Simulation summary

compound; space group; system; method; remark; result
tetragonal HfRuNiSi2; #119; (100) surface, film thickness 5.7 Å; TM; -; E_vac − EF 4.57 eV
orthorhombic Ti6WCo5; #71; -; GGA-PBEsol; -; "cell length a 4.200 angstrom; lattice parameter b 5.966 angstrom; unit-cell parameter c 12.56 angstrom; theoretical density 8.079 g/cm³; avg. NN distance rNN 2.537 angstrom; mean Ti–neighbor distance (14 nearest neighbors) 2.744 angstrom"
Ge5Si; P31m; Al substituting for Si, 1 in 6; optPBE-vdW; doubtful; substitution energy E_sub -0.01 eV
cubic PtCuAl2; #225; neutral Pt-site vacancy, 32-atom cell, chemical potentials of the pure elements; r2SCAN meta-GGA; -; defect formation energy 3.00 eV
orthorhombic La2GaTe; #63; (001) surface, film thickness 17.4 Å; HSE06 hybrid DFT; doubtful: it includes the strain energy of another functional's geometry; surface energy γ 0.86 J/m^2
Na2GeSe3; P21/c; As substituting for Se (site 2 of 3), 1 in 24; r2SCAN+rVV10; -; "total magnetization of the cell 1 μ_B; maximum site-projected spin moment 0.389 μ_B"
SrCa4Mg; -; (110) film, about 8 Å thick (on the ordered crystal's own axes), with Cd for the outermost Ca; AM05; -; DOS within ~0.2 eV of EF 0.888 states/eV per atom
PtSi3As2; P1; Ga substituting for Si (site 1 of 6), 1 in 18; HSE06 hybrid DFT; -; "calculated max. energy gap near EF 0.539 eV; calculated energy gap between occupied and unoccupied states 0.000 eV"